## Cu(C2H4) adsorbed on Al/Cu-terminated η2-CuAl(001) (axes b < c < a)
rev-vdW-DF2 results
shortest adsorbate-to-substrate Cu–Al bond distance: 2.39 angstrom
shortest Cu(adsorbate)–Cu(surface) bond length: 2.48 angstrom
shortest adsorbate-to-substrate C–Al bond distance: 2.18 angstrom
largest Cu-C bond length inside the adsorbate: 2.19 angstrom
carbon–hydrogen bond length in the adsorbate: 1.10 angstrom
C–C bond length in the adsorbate: 1.53 angstrom